DFT results

1. gas-phase dissociative electron attachment e⁻ + SiHMe(OEt)2 → SiMe(OEt)2 + H⁻: CCSD(T)//ωB97X-D3(BJ) (remark: not checked against measurements) thermochemical threshold at 0 K 3.35 eV
2. gas-phase dissociative ionization e⁻ + SnMe3(CH2SiMe3) → SnMe3⁺ + CH2SiMe3 + 2 e⁻: B2GP-PLYP-D3(BJ)//ωB97X-D3(BJ) (remark: not checked against measurements) thermochemical threshold at 0 K 9.33 eV
3. gas-phase dissociative ionization e⁻ + ZrCp2Cl2 → ZrCpCl2⁺ + Cp + 2 e⁻: B2GP-PLYP-D3(BJ)//ωB97X-D3(BJ) (remark: not checked against measurements) thermochemical threshold at 0 K 10.84 eV
4. ion-pair production in the gas phase (e + GaH₃(C₂H₄) → GaH₂(C₂H₄)⁺ + H⁻ + e): CCSD(T)//ωB97X-D3(BJ) (remark: not checked against measurements) thermochemical threshold at 0 K 8.85 eV
5. gas-phase dissociative electron attachment e⁻ + GaCl(OiPr) → Ga(OiPr) + Cl⁻: ωB97M-V//ωB97X-D3(BJ) (remark: not checked against measurements) thermochemical threshold at 0 K -1.48 eV
6. gas-phase dissociative ionization e⁻ + Mo(CO)4(NMe3) → Mo(CO)4 + NMe3⁺ + 2 e⁻: r²SCAN-D4//ωB97X-D3(BJ) (remark: not checked against measurements) thermochemical threshold at 0 K 8.90 eV
7. gas-phase dissociative electron attachment e⁻ + ZnMe(nBu) → ZnMe + nBu⁻: B2GP-PLYP-D3(BJ)//ωB97X-D3(BJ) (remark: not checked against measurements) thermochemical threshold at 0 K 2.99 eV
8. gas-phase ion-pair formation e⁻ + NbEtCl4 → NbCl4⁻ + C2H5⁺ + e⁻: PBE0-D3(BJ)//ωB97X-D3(BJ) (remark: not checked against measurements) thermochemical threshold at 0 K 7.12 eV
9. electron-induced heterolytic dissociation Mo(CO)₂(NO) → Mo(CO)(NO)⁻ + CO⁺ in the gas phase: CCSD(T)//ωB97X-D3(BJ) (remark: not checked against measurements; some of this molecule's thresholds have a large triples correction; spin-contaminated) thermochemical threshold at 0 K 14.06 eV
10. gas-phase dissociative electron attachment e⁻ + GaMe2(NHMe) → GaMe(NHMe)⁻ + CH3: B2GP-PLYP-D3(BJ)//ωB97X-D3(BJ) (remark: not checked against measurements) thermochemical threshold at 0 K 2.07 eV
11. electron-induced breakup of a free MoH₃ molecule into structurally rearranged MoH₂⁺, a neutral hydrogen atom and 2 outgoing electrons: PBE0-D3(BJ)//ωB97X-D3(BJ) (remark: not checked against measurements) thermochemical threshold at 0 K 9.45 eV
12. gas-phase dissociative electron attachment e⁻ + Co(C2Me2)(CO)(NO) → Co(C2Me2)(CO) + NO⁻, C2Me2: 2-butyne: ωB97M-V//ωB97X-D3(BJ) (remark: not checked against measurements; spin-contaminated) thermochemical threshold at 0 K 1.74 eV
13. gas-phase dissociative ionization e⁻ + ZnMe2(thf) → ZnMe(thf)⁺ + CH3 + 2 e⁻, thf: tetrahydrofuran: ωB97M-V//ωB97X-D3(BJ) (remark: not checked against measurements) thermochemical threshold at 0 K 8.11 eV
14. ion-pair production in the gas phase (e + TiCl₃Br → TiCl₃⁺ + Br⁻ + e): ωB97M-V//ωB97X-D3(BJ) (remark: not checked against measurements) thermochemical threshold at 0 K 8.79 eV
15. gas-phase electron-impact dissociative ionization e + BrCN → CBr⁺ + N + 2e, parent molecule: cyanogen bromide: CCSD(T)//ωB97X-D3(BJ) thermochemical threshold at 0 K 16.57 eV
16. gas-phase electron-impact dissociative ionization e + SbF₂ → SbF⁺ + F + 2e: PBE0-D3(BJ)//ωB97X-D3(BJ) (remark: not checked against measurements) thermochemical threshold at 0 K 13.07 eV